First-principles data

Y4Hf6C8Bi (space group P2/m) | a learned potential, on a structure that the potential relaxed and DFT didn't | volume after relaxation with a machine-learning interatomic potential instead of DFT: 16.27 A^3/atom | energy of formation ΔE_f from a machine-learned interatomic potential at the geometry optimized with that potential rather than DFT: -0.865 eV atom⁻¹ | energy relative to competing phases from a machine-learning potential, on a geometry optimized with the potential but not with DFT: 69 meV per atom
Zr3Si5Se2 (space group I4/mmm) | a learned potential, on a structure that the potential relaxed and DFT didn't | volume after relaxation with a machine-learning interatomic potential instead of DFT: 17.16 A^3/atom | energy of formation ΔE_f from a machine-learned interatomic potential at the geometry optimized with that potential rather than DFT: -0.682 eV atom⁻¹ | energy relative to competing phases from a machine-learning potential, on a geometry optimized with the potential but not with DFT: 248 meV per atom
GaNa3N2 (space group Ibam) | a learned potential, on a structure that the potential relaxed and DFT didn't | volume after relaxation with a machine-learning interatomic potential instead of DFT: 13.62 A^3/atom | energy of formation ΔE_f from a machine-learned interatomic potential at the geometry optimized with that potential rather than DFT: -0.128 eV atom⁻¹ | energy relative to competing phases from a machine-learning potential, on a geometry optimized with the potential but not with DFT: 107 meV per atom
Zn4BaSe5 (space group P213) | a learned potential, on a structure that the potential relaxed and DFT didn't | volume after relaxation with a machine-learning interatomic potential instead of DFT: 24.86 A^3/atom | energy of formation ΔE_f from a machine-learned interatomic potential at the geometry optimized with that potential rather than DFT: -1.109 eV atom⁻¹ | energy relative to competing phases from a machine-learning potential, on a geometry optimized with the potential but not with DFT: 99 meV per atom
Zn4MgS5 (space group Pmn21) | a learned potential, on a structure that the potential relaxed and DFT didn't | volume after relaxation with a machine-learning interatomic potential instead of DFT: 19.22 A^3/atom | energy of formation ΔE_f from a machine-learned interatomic potential at the geometry optimized with that potential rather than DFT: -1.121 eV atom⁻¹ | energy relative to competing phases from a machine-learning potential, on a geometry optimized with the potential but not with DFT: 51 meV per atom
Mo7K16O29 (space group Pm) | a learned potential, on a structure that the potential relaxed and DFT didn't | volume after relaxation with a machine-learning interatomic potential instead of DFT: 19.01 A^3/atom | energy of formation ΔE_f from a machine-learned interatomic potential at the geometry optimized with that potential rather than DFT: -2.145 eV atom⁻¹ | energy relative to competing phases from a machine-learning potential, on a geometry optimized with the potential but not with DFT: 43 meV per atom
InZn16Cd15NTe31 (space group Cm) | a learned potential, on a structure that the potential relaxed and DFT didn't | volume after relaxation with a machine-learning interatomic potential instead of DFT: 30.17 A^3/atom | energy of formation ΔE_f from a machine-learned interatomic potential at the geometry optimized with that potential rather than DFT: -0.512 eV atom⁻¹ | energy relative to competing phases from a machine-learning potential, on a geometry optimized with the potential but not with DFT: 30 meV per atom
KGeOsW5Te7 (space group P1) | a learned potential, on a structure that the potential relaxed and DFT didn't | volume after relaxation with a machine-learning interatomic potential instead of DFT: 24.72 A^3/atom | energy of formation ΔE_f from a machine-learned interatomic potential at the geometry optimized with that potential rather than DFT: -0.065 eV atom⁻¹ | energy relative to competing phases from a machine-learning potential, on a geometry optimized with the potential but not with DFT: 176 meV per atom
MgHf2WOs4 (space group P4/mmm) | a learned potential, on a structure that the potential relaxed and DFT didn't | volume after relaxation with a machine-learning interatomic potential instead of DFT: 15.86 A^3/atom | energy of formation ΔE_f from a machine-learned interatomic potential at the geometry optimized with that potential rather than DFT: -0.296 eV atom⁻¹ | energy relative to competing phases from a machine-learning potential, on a geometry optimized with the potential but not with DFT: 83 meV per atom
Sn4InNi3Co2Zr5 (space group C2) | a learned potential, on a structure that the potential relaxed and DFT didn't | volume after relaxation with a machine-learning interatomic potential instead of DFT: 18.97 A^3/atom | energy of formation ΔE_f from a machine-learned interatomic potential at the geometry optimized with that potential rather than DFT: -0.553 eV atom⁻¹ | energy relative to competing phases from a machine-learning potential, on a geometry optimized with the potential but not with DFT: 87 meV per atom
W2CuN3 (space group P-6m2) | a learned potential, on a structure that the potential relaxed and DFT didn't | volume after relaxation with a machine-learning interatomic potential instead of DFT: 10.70 A^3/atom | energy of formation ΔE_f from a machine-learned interatomic potential at the geometry optimized with that potential rather than DFT: -0.283 eV atom⁻¹ | energy relative to competing phases from a machine-learning potential, on a geometry optimized with the potential but not with DFT: 30 meV per atom
Hf3ScBO3 (space group Pm-3m) | a learned potential, on a structure that the potential relaxed and DFT didn't | volume after relaxation with a machine-learning interatomic potential instead of DFT: 11.96 A^3/atom | energy of formation ΔE_f from a machine-learned interatomic potential at the geometry optimized with that potential rather than DFT: -2.271 eV atom⁻¹ | energy relative to competing phases from a machine-learning potential, on a geometry optimized with the potential but not with DFT: 286 meV per atom